compound	space group	case	method	remark	result	observed
AsHg₂PSr	#99	-	WC	doubtful	density of states within about 0.2 eV of the Fermi level 0.086 states/eV per atom	-
Fe4Co	Fmmm	-2% uniaxial strain along [010]	GGA-PBE	-	density of states within about 0.2 eV of the Fermi level 0.825 states/eV per atom; spin polarisation near the Fermi level 1.21 %; largest spin moment on one atom 2.471 μB; energy relative to the unstrained cell 3.376 meV/atom; uniaxial stress, positive in tension -4.632 GPa	-
CPbSiSn	#160	-	r2SCAN+rVV10	-	density of states within about 0.2 eV of the Fermi level 0.338 states/eV per atom; mean Fermi velocity 8.548 10⁵ m/s	-
GaInLiPt	#216	-	WC	-	density of states within about 0.2 eV of the Fermi level 0.229 states/eV per atom; mean Fermi velocity 10.87 10⁵ m/s	-
WMoC2	P63/mmc	-0.75% biaxial strain in the (0001) plane	LDA	-	density of states within about 0.2 eV of the Fermi level 0.277 states/eV per atom	-
SiMoN2	R-3m	-	GGA-PBEsol	-	density of states within about 0.2 eV of the Fermi level 0.320 states/eV per atom; mean Fermi velocity 5.691 10⁵ m/s	-
RuSi₂	#225	-	GGA-PBEsol	-	density of states within about 0.2 eV of the Fermi level 0.774 states/eV per atom	-
yttrium manganite	#194	on the lattice of ScMnO3	GGA-PBEsol	-	density of states within about 0.2 eV of the Fermi level 0.132 states/eV per atom; spin polarisation near the Fermi level -30.92 %; largest spin moment on one atom 3.364 μB	unstrained YMnO3 (hexagonal P6_3cm, P63cm): ordered moment = 3 μB (for Mn, approximate value, below Neel temperature, neutron diffraction)
ScNbTe2	P-3m1	-	r²SCAN	-	density of states within about 0.2 eV of the Fermi level 0.442 states/eV per atom; mean Fermi velocity 2.773 10⁵ m/s	-
InTi₃	#221	-	WC	-	density of states within about 0.2 eV of the Fermi level 1.050 states/eV per atom; mean Fermi velocity 2.176 10⁵ m/s	-
NbTe₄W	#187	-	GGA-PBE	-	density of states within about 0.2 eV of the Fermi level 0.572 states/eV per atom	-
Zr3C2	P63/mmc	on the lattice of Ti3C2	GGA-PBEsol	-	density of states within about 0.2 eV of the Fermi level 0.146 states/eV per atom	-
MnP-type tungsten phosphide	-	-	GGA-PBEsol	-	density of states within about 0.2 eV of the Fermi level 0.396 states/eV per atom	-
N₅NbTi₃Zr	#107	+2.4% biaxial strain in the (001) plane, other dimensions held	r²SCAN	-	density of states within about 0.2 eV of the Fermi level 0.423 states/eV per atom; energy relative to the unstrained cell 24.75 meV/atom; mean in-plane stress, positive in tension 15.16 GPa	-
Ni4CuAl5	P-6m2	-	GGA-PBE	-	density of states within about 0.2 eV of the Fermi level 0.394 states/eV per atom	-
As₂In₃N	#156	on the lattice of In3NP2	optB88-vdW	-	density of states within about 0.2 eV of the Fermi level 0.126 states/eV per atom	-